Relaxed structures from a DFT study of B at the Σ17 (410)[001] symmetric tilt grain boundary in fcc Cu

They can include metastable forms and reference structures, such as a clean host or a free molecule. Learned potentials proposed many of the starting structures, and made any amorphous part.

A bicrystal and its third vector (BCu162), relaxed in r2SCAN:
163
Lattice="5.3635 -7.3714 0 5.3635 7.3714 0 0 -0.0001 24.0413" pbc="T T T"
Cu 3.574 -4.216 -0.001
Cu 7.163 -4.216 -0.001
Cu 1.796 -2.365 -0.001
Cu 5.369 -2.372 -0.001
Cu 8.941 -2.365 -0.001
Cu 3.586 -0.564 -0.001
Cu 7.151 -0.565 -0.001
Cu 5.369 3.156 -0.001
Cu 5.369 6.812 -0.001
Cu 5.369 -5.792 1.154
Cu 3.582 1.574 1.154
Cu 7.155 1.574 1.154
Cu 1.795 -0.209 1.533
Cu 5.369 -0.211 1.54
Cu 8.942 -0.209 1.533
Cu 3.582 -2.046 1.858
Cu 7.155 -2.046 1.858
Cu 5.369 5.324 1.851
Cu 5.369 -3.661 2.201
Cu 3.578 3.708 2.199
Cu 7.159 3.708 2.199
Cu 1.792 2.004 2.742
Cu 5.369 2.002 2.744
Cu 8.945 2.004 2.742
Cu 5.369 -7.183 3.21
Cu 3.58 0.191 3.216
Cu 7.158 0.19 3.216
Cu 1.794 -1.554 3.623
Cu 5.369 -1.551 3.63
Cu 8.943 -1.554 3.623
Cu 3.584 -3.254 4.036
Cu 7.153 -3.254 4.036
Cu 5.369 4.118 4.028
Cu 3.578 2.401 4.446
Cu 7.159 2.401 4.446
Cu 5.369 -4.972 4.451
Cu 1.789 0.646 4.907
Cu 8.949 0.646 4.907
Cu 5.369 0.652 4.911
Cu 3.577 -1.1 5.371
Cu 7.16 -1.1 5.371
Cu 5.369 6.264 5.366
Cu 5.369 -2.827 5.801
Cu 3.58 4.54 5.793
Cu 7.157 4.54 5.793
Cu 3.585 -4.553 6.203
Cu 7.152 -4.553 6.203
Cu 5.369 2.829 6.189
Cu 5.369 -6.283 6.635
Cu 3.57 1.098 6.621
Cu 7.167 1.098 6.621
Cu 1.779 -0.661 7.088
Cu 8.959 -0.661 7.088
Cu 5.369 -0.644 7.08
Cu 3.571 -2.41 7.543
Cu 7.166 -2.41 7.543
Cu 5.369 4.96 7.559
Cu 5.369 -4.135 7.965
Cu 3.575 3.247 7.96
Cu 7.163 3.247 7.96
Cu 5.369 1.567 8.337
Cu 1.785 1.537 8.384
Cu 8.952 1.537 8.384
Cu 3.558 -0.197 8.762
Cu 7.18 -0.197 8.762
Cu 5.369 7.169 8.813
Cu 5.369 -2.011 9.194
Cu 1.804 -2.014 9.277
Cu 8.934 -2.014 9.278
Cu 3.582 -3.729 9.794
Cu 7.155 -3.729 9.794
Cu 5.369 3.654 9.793
Cu 3.58 2.039 10.145
Cu 7.157 2.039 10.145
Cu 5.369 -5.341 10.165
Cu 5.369 0.246 10.358
Cu 1.818 0.192 10.502
Cu 8.919 0.191 10.502
Cu 3.63 -1.594 10.845
Cu 7.107 -1.594 10.845
Cu 5.369 5.781 10.862
Cu 5.369 -6.822 12.02
Cu 5.369 -3.229 12.02
B 5.369 -1.07 12.02
Cu 3.673 0.548 12.02
Cu 7.064 0.548 12.02
Cu 1.826 2.326 12.02
Cu 8.912 2.326 12.02
Cu 5.369 2.436 12.02
Cu 3.557 4.229 12.017
Cu 7.181 4.229 12.019
Cu 3.63 -1.594 13.194
Cu 7.108 -1.594 13.194
Cu 5.368 5.78 13.177
Cu 1.818 0.191 13.537
Cu 8.919 0.191 13.537
Cu 5.369 0.245 13.681
Cu 5.369 -5.341 13.874
Cu 3.58 2.039 13.894
Cu 7.157 2.039 13.894
Cu 3.582 -3.729 14.245
Cu 7.156 -3.729 14.245
Cu 5.369 3.653 14.247
Cu 1.804 -2.014 14.762
Cu 5.369 -2.011 14.845
Cu 8.933 -2.014 14.762
Cu 5.369 7.169 15.226
Cu 3.558 -0.198 15.277
Cu 7.18 -0.198 15.277
Cu 1.785 1.537 15.656
Cu 8.952 1.537 15.656
Cu 5.369 1.567 15.703
Cu 5.369 -4.135 16.074
Cu 3.574 3.246 16.079
Cu 7.163 3.246 16.079
Cu 3.571 -2.41 16.496
Cu 7.166 -2.41 16.496
Cu 5.369 4.959 16.481
Cu 1.779 -0.661 16.951
Cu 8.958 -0.661 16.951
Cu 5.369 -0.644 16.96
Cu 5.369 -6.283 17.405
Cu 3.57 1.098 17.418
Cu 7.167 1.098 17.418
Cu 3.585 -4.553 17.837
Cu 7.152 -4.553 17.837
Cu 5.369 2.828 17.85
Cu 5.369 -2.827 18.238
Cu 3.58 4.54 18.246
Cu 7.157 4.54 18.246
Cu 3.577 -1.1 18.668
Cu 7.16 -1.1 18.668
Cu 5.369 6.264 18.673
Cu 1.789 0.646 19.132
Cu 8.948 0.646 19.132
Cu 5.369 0.651 19.128
Cu 5.369 -4.972 19.588
Cu 3.578 2.4 19.593
Cu 7.159 2.4 19.593
Cu 3.584 -3.254 20.003
Cu 7.153 -3.254 20.003
Cu 5.369 4.117 20.011
Cu 1.794 -1.554 20.416
Cu 5.369 -1.551 20.409
Cu 8.943 -1.554 20.416
Cu 5.369 -7.183 20.829
Cu 3.58 0.19 20.824
Cu 7.157 0.19 20.824
Cu 1.792 2.004 21.298
Cu 5.369 2.002 21.295
Cu 8.945 2.004 21.298
Cu 5.369 -3.661 21.838
Cu 3.578 3.708 21.84
Cu 7.159 3.708 21.84
Cu 3.582 -2.046 22.181
Cu 7.155 -2.046 22.181
Cu 5.368 5.324 22.188
Cu 1.795 -0.209 22.506
Cu 5.368 -0.211 22.499
Cu 8.942 -0.209 22.506
Cu 5.369 -5.793 22.886
Cu 3.582 1.574 22.885
Cu 7.155 1.574 22.885

A bicrystal and its third vector (BCu54), relaxed in r2SCAN:
55
Lattice="3.5757 0 0 -1.7878 7.3714 0.0002 0 0.0007 24.1176" pbc="T T T"
Cu 1.791 3.166 0
Cu 0.003 5.016 -0.001
Cu 1.791 6.821 -0.001
Cu 0.003 1.588 1.154
Cu 0.003 7.174 1.536
Cu 1.791 5.338 1.855
Cu 0.003 3.722 2.203
Cu 1.791 2.015 2.74
Cu 0.003 0.203 3.215
Cu 0.003 5.83 3.628
Cu 1.791 4.13 4.035
Cu 0.003 2.41 4.446
Cu 1.791 0.656 4.91
Cu 1.791 6.274 5.375
Cu 0.003 4.547 5.799
Cu 1.791 2.829 6.197
Cu 0.003 1.1 6.624
Cu 0.003 6.718 7.089
Cu 1.791 4.961 7.559
Cu 0.003 3.242 7.965
Cu 1.791 1.55 8.362
Cu 1.791 7.177 8.778
Cu 0.003 5.354 9.257
Cu 1.791 3.628 9.788
Cu 0.003 2.035 10.172
Cu 1.791 0.232 10.439
Cu 1.791 5.76 10.876
Cu 0.003 0.526 12.058
Cu 1.791 2.345 12.057
Cu 0.003 4.147 12.069
B 0.003 6.265 12.058
Cu 1.791 5.763 13.242
Cu 1.791 0.234 13.678
Cu 0.003 2.035 13.943
Cu 1.791 3.629 14.326
Cu 0.003 5.356 14.86
Cu 1.791 7.179 15.339
Cu 1.791 1.552 15.755
Cu 0.003 3.243 16.151
Cu 1.791 4.962 16.557
Cu 0.003 6.72 17.027
Cu 0.003 1.102 17.493
Cu 1.791 2.83 17.919
Cu 0.003 4.549 18.317
Cu 1.791 6.276 18.742
Cu 1.791 0.657 19.206
Cu 0.003 2.412 19.67
Cu 1.791 4.131 20.081
Cu 0.003 5.831 20.488
Cu 0.003 0.205 20.902
Cu 1.791 2.017 21.376
Cu 0.003 3.724 21.913
Cu 1.791 5.34 22.261
Cu 0.003 7.175 22.58
Cu 0.003 1.59 22.963
